Q: What does DFT-PBE give for antimony incorporated on the silicon sublattice (Sb_Si) (site 2 of 3) in moissanite-6H (silicon carbide) (sublattice concentration 1/24) (remark: doubtful)?
A: The total magnetic moment per cell is 0.378 Bohr magnetons and the maximum local spin moment is 0.018 Bohr magnetons.

Q: What does DFT-PBEsol give for Pb substituting for Sc in ScBiO3 (R3c) (1 in 6) (remark: doubtful: the moment doesn't fit the electron count, so bands are partly filled on this k-mesh)?
A: The total magnetic moment per cell is 0.878 Bohr magnetons and the maximum local spin moment is 0.196 Bohr magnetons.

Task: estimate the DFT-PBE result for calcium incorporated on the lanthanum sublattice (Ca_La) in tetragonal lanthanum niobate (LaNbO4) (I4_1/a, no. 88) (sublattice concentration 1/4) (remark: doubtful: it relaxed to a cell whose proportions differ from the given one's by over 8%).
Answer: total magnetic moment per cell 0.999 Bohr magnetons and maximum local spin moment 0.078 Bohr magnetons

Q: What does DFT-PBE give for arsenic incorporated on the selenium sublattice (As_Se) in antifluorite lithium selenide (sublattice concentration 1/16)?
A: The total magnetic moment per cell is 1 Bohr magnetons and the maximum local spin moment is 0.290 Bohr magnetons.

Task: estimate the WC result for phosphorus incorporated on the oxygen sublattice (P_O) (4-fold site) in trigonal mercury zinc oxide (HgZnO2) (P3m1, no. 156) (sublattice concentration 1/18).
Answer: total magnetic moment per cell 1.067 Bohr magnetons and maximum local spin moment 0.318 Bohr magnetons

Q: What does rev-vdW-DF2 give for a neutral molybdenum-on-selenium antisite defect (Mo_Se) in hexagonal MoWS2Se2 (P-6m2, no. 187) (supercell of 24 atoms)?
A: The total magnetic moment per cell is 2 Bohr magnetons and the maximum local spin moment is 1.540 Bohr magnetons.

Q: What does DFT-r2SCAN give for N substituting for O (4-fold site) in SnSiO4 (Cmmm) (3.12% N)?
A: The total magnetic moment per cell is 1 Bohr magnetons and the maximum local spin moment is 0.665 Bohr magnetons.

Task: estimate the DFT-PBE result for a neutral boron monovacancy (V_B) in rhombohedral GaBP2 (R3m, no. 160) (in-plane biaxial strain of +1.6%, (0001) orientation (pseudocubic {111}), 28-atom simulation cell) (remark: doubtful: the moment doesn't fit the electron count, so bands are partly filled on this k-mesh).
Answer: total magnetic moment per cell 0.701 Bohr magnetons and maximum local spin moment 0.057 Bohr magnetons

Q: What does DFT (LDA) give for phosphorus incorporated on the selenium sublattice (P_Se) (site 1 of 3) in trigonal Ga3InSe3S (P3m1, no. 156) (sublattice concentration 1/12) (remark: doubtful: the moment doesn't fit the electron count, so bands are partly filled on this k-mesh)?
A: The total magnetic moment per cell is 0.556 Bohr magnetons and the maximum local spin moment is 0.058 Bohr magnetons.

Q: What does PBE+D3(BJ) give for a neutral hafnium monovacancy (V_Hf) (site 2 of 2) in monoclinic hafnium zirconium selenide (Hf3ZrSe8) (C2/m, no. 12) (supercell of 24 atoms) (remark: doubtful)?
A: The total magnetic moment per cell is 2.065 Bohr magnetons and the maximum local spin moment is 0.211 Bohr magnetons.

Q: What does SCAN give for a neutral nitrogen monovacancy (V_N) (next to 1 Al, 1 Ga and 2 Sc) in monoclinic scandium gallium aluminum nitride (ScGaAl2N4) (Pm, no. 6) (supercell of 32 atoms)?
A: The total magnetic moment per cell is 1 Bohr magnetons and the maximum local spin moment is 0.156 Bohr magnetons.

Q: What does DFT-PBEsol give for carbon incorporated on the nitrogen sublattice (C_N) in cubic silicon nitride (3.12% C doping)?
A: The total magnetic moment per cell is 1 Bohr magnetons and the maximum local spin moment is 0.261 Bohr magnetons.

Task: estimate the DFT-PBE result for germanium incorporated on the aluminum sublattice (Ge_Al) (site 1 of 3) in rhombohedral alumina (Al2O3) (R-3, no. 148) (25% Ge doping) (remark: doubtful: the moment doesn't fit the electron count, so bands are partly filled on this k-mesh).
Answer: total magnetic moment per cell 0.861 Bohr magnetons and maximum local spin moment 0.287 Bohr magnetons

Q: What does DFT-PBEsol give for a neutral gallium monovacancy (V_Ga) in trigonal copper indium gallium oxide (Cu2InGaO4) (P-3m1, no. 164) (supercell of 32 atoms)?
A: The total magnetic moment per cell is 3 Bohr magnetons and the maximum local spin moment is 0.218 Bohr magnetons.

Task: estimate the DFT-PBEsol result for tin incorporated on the indium sublattice (Sn_In) in rhombohedral indium fluoride (InF3) (R-3c, no. 167) (sublattice concentration 1/8) (remark: doubtful).
Answer: total magnetic moment per cell 0.393 Bohr magnetons and maximum local spin moment 0.110 Bohr magnetons

Task: estimate the WC result for a neutral lithium monovacancy (V_Li) (site 1 of 2) in monoclinic Li3PS2Se2 (C2, no. 5) (supercell of 32 atoms).
Answer: total magnetic moment per cell 1 Bohr magnetons and maximum local spin moment 0.165 Bohr magnetons

Task: estimate the DFT-PBEsol result for a neutral zinc monovacancy (V_Zn) (site 2 of 2) in trigonal magnesium zinc sulfide (MgZn2S3) (P3m1, no. 156) (supercell of 24 atoms) (remark: doubtful: the moment doesn't fit the electron count, so bands are partly filled on this k-mesh).
Answer: total magnetic moment per cell 0.521 Bohr magnetons and maximum local spin moment 0.072 Bohr magnetons

Q: What does DFT-r2SCAN give for a neutral manganese-on-magnesium antisite defect (Mn_Mg) in monoclinic magnesium manganese oxide (MgMnO2) (C2/m, no. 12) (supercell of 32 atoms)?
A: The total magnetic moment per cell is 5 Bohr magnetons and the maximum local spin moment is 4.484 Bohr magnetons.

Q: What does DFT-PBEsol give for Sb substituting for Ge in Ca4GeN4 (P21/c) (1 in 4) (remark: doubtful)?
A: The total magnetic moment per cell is 0.333 Bohr magnetons and the maximum local spin moment is 0.006 Bohr magnetons.

Q: What does PBE+D3(BJ) give for a neutral gallium monovacancy (V_Ga) (site 1 of 2) in 3R-gallium selenide (supercell of 28 atoms) (remark: doubtful)?
A: The total magnetic moment per cell is 0.231 Bohr magnetons and the maximum local spin moment is 0.028 Bohr magnetons.

Q: What does DFT-PBEsol give for a neutral Al vacancy (site 2 of 2) in Al2Se3 (Cc) (30-atom cell)?
A: The total magnetic moment per cell is 1 Bohr magnetons and the maximum local spin moment is 0.155 Bohr magnetons.

Task: estimate the DFT-PBEsol result for a neutral chlorine monovacancy (V_Cl) in rhombohedral strontium nitride chloride (Sr2NCl) (R-3m, no. 166) (biaxially strained by +1% in the (0001) plane, cell of 28 atoms).
Answer: total magnetic moment per cell 1 Bohr magnetons and maximum local spin moment 0.017 Bohr magnetons

Q: What does DFT-r2SCAN give for a neutral bismuth monovacancy (V_Bi) in orthorhombic Sr4Au4AsPBi2 (Imm2, no. 44) (supercell of 24 atoms) (remark: doubtful: the moment doesn't fit the electron count, so bands are partly filled on this k-mesh)?
A: The total magnetic moment per cell is 0.777 Bohr magnetons and the maximum local spin moment is 0.079 Bohr magnetons.

Q: What does DFT-r2SCAN give for C substituting for N (site 5 of 6) in ScInN2 (Pmm2) (16.7% C) (remark: doubtful: the moment doesn't fit the electron count, so bands are partly filled on this k-mesh)?
A: The total magnetic moment per cell is 0.778 Bohr magnetons and the maximum local spin moment is 0.287 Bohr magnetons.